ZrTi3Si2Ge2 (space group Pmm2), at 12 GPa by DFT (PBE) => average volume per atom 14.9 A^3/atom
MgO (space group F-43m) by GW (G0W0 from PBE) => calculated lowest direct band-gap energy E_dir 5.764 eV [observed: MgO (NaCl type, Fm-3m): band gap 8.0 eV]